With HSE06, we obtain for Y on Zr's site next to a vacancy of O in monoclinic ZrO2 (P21/c) (charge 0, spin 1/2, on the O site with 3 Zr at a mean 2.09 Å, about C1 symmetry, nucleus: Zr with 6 O at 2.04 to 2.26 Å, with the most spin) (remark: not checked against measurements) a quadrupole interaction constant eQV_zz/h for zirconium-91 of -50.0 MHz and an EFG asymmetry parameter η of 0.50.